TASK run on monoclinic tungsten(VI) oxide (P2₁/c, monoclinic), cadmium dopant on a tungsten site (Cd_W) (site 2 of 2), 1 in every 8 substituted finished: total spin moment m_s of the cell = 2 Bohr magnetons, maximum spin magnetic moment on a single atom = 1.157 Bohr magnetons
PBEsol run on RuCu5 (C2/m), (100) surface, 3.8 Å film finished: average DOS within approximately ±0.2 eV of the Fermi level = 0.864 states/eV per atom
SOGGA run on Sc₆SnPbS (P3m1, trigonal) finished: atomic volume = 21.3 Å^3/atom
HSE06 run on GaAl₅P₆ (R3, rhombohedral), neutral gallium vacancy (V_Ga), 48 atoms/cell finished: average outward relaxation of the first-neighbor shell around the defect = -0.003 Å, largest displacement of a host atom = 0.027 Å
r²SCAN run on LiSnBr₃(11-20) slab (R3c, rhombohedral), 10.8 Å thick (remark: doubtful: it includes the strain energy of another functional's geometry) finished: γ_surf = 0.16 J m-2
r²SCAN run on SrMgAlSi₃ (P3m1, trigonal) finished: average DOS within approximately ±0.4 eV of the Fermi level = 0.344 states/eV per atom, alloy formation enthalpy from the P6/mmm parent compounds SrMgSi₄ and SrMgAl₄ = -49.40 meV/atom
HSE06 run on MnRhSi (Pnma), Ni substituting for Rh, 25% Ni finished: average DOS within approximately ±0.4 eV of the Fermi level = 0.243 states/eV per atom, spin polarisation near the Fermi level = -24.09 %, total spin moment m_s of the cell = 15.08 Bohr magnetons, maximum spin magnetic moment on a single atom = 3.944 Bohr magnetons
BEEF-vdW run on Ag₂Al₂SSe₃ (C2, monoclinic) finished: onset energy of strong light absorption (abs. coeff. 10/μm) = 3.116 eV, power reflection coefficient at 589 nm = 23.17 %, refractive index at 589 nm = 2.848, imaginary part of the refractive index at 589 nm = 0.144, refractive index at 193 nm = 2.348, imaginary part of the refractive index at 193 nm = 1.907
mTASK run on BeCdSe2 (Pmn21), (100) surface, 7.8 Å film finished: conduction band minimum below the vacuum level = 2.47 eV
HSE06 run on ordered Mg₀.₇₅Zn₀.₂₅O (P4/nmm, tetragonal) finished: atomic volume = 9.4 Å^3/atom
rMS-RPBEl run on TeAsI (P2₁/m, monoclinic), freestanding sheet, 2-layer-thick film finished: conduction band minimum below the vacuum level = 4.18 eV
MS2 run on TiPdNiSn (F-43m, cubic) finished: average DOS within approximately ±0.4 eV of the Fermi level = 0.590 states/eV per atom
r²SCAN run on pyrite-type palladium pernitride, arsenic dopant on a palladium site (As_Pd), with 25% arsenic (remark: doubtful: a missing or small moment may come from starting with too little spin, or none) finished: theoretical HOMO-LUMO gap = 0.000 eV
r²SCAN run on HfNb₂WC₄ (Cm, monoclinic) finished: bulk modulus B = 311 GPa
r²SCAN run on Co4PtNi2 (R3m), (11-20) surface, 6.4 Å film finished: magnetic moment per atom = 1.38 μB per atom
HSE06+BSE run on NbS₂H (R3m, rhombohedral), freestanding sheet, 1L nanosheet finished: lowest direct exciton binding energy = 0.704 eV, lowest bright exciton energy = 3.002 eV
PBEsol run on Co₄Pt₅Ni(110) slab (P4/mmm, tetragonal), 3.8 Å thick finished: γ_surf = 2.52 J m-2
r²SCAN+SOC run on Heusler ScPt₂In(110) slab, 11.5 Å thick (remark: doubtful: it includes the strain energy of another functional's geometry) finished: γ_surf = 1.17 J m-2
r²SCAN run on Ti3CoPd2 (P4/mmm), neutral Co vacancy, 24-atom cell (remark: doubtful: it relaxed to a cell whose proportions differ from the given one's by over 8%) finished: average DOS within approximately ±0.4 eV of the Fermi level = 0.903 states/eV per atom, spin polarisation near the Fermi level = 13.48 %, total spin moment m_s of the cell = 3.546 Bohr magnetons, maximum spin magnetic moment on a single atom = 1.499 Bohr magnetons
HSE06 run on Al₇NAs₆ (R3, rhombohedral), neutral aluminum vacancy (V_Al) (site 3 of 3), 42 atoms/cell (remark: doubtful) finished: total spin moment m_s of the cell = 2.999 Bohr magnetons
MS1 run on MgVI₄ (P2/m, monoclinic), freestanding sheet, 1L nanosheet finished: ionization potential = 5.33 eV
TASK run on CdAt2 (R-3m), sheet, 2 layers finished: conduction band minimum below the vacuum level = 3.18 eV
HSEsol run on Ba₂MgAg₃Zn₄ (P-4m2, tetragonal) finished: average DOS within approximately ±0.4 eV of the Fermi level = 0.499 states/eV per atom
MS1 run on MgZn₂S₃ (Cmc2₁, orthorhombic) finished: theoretical width of the largest electronic gap close to E_F = 3.327 eV, theoretical HOMO-LUMO gap = 3.327 eV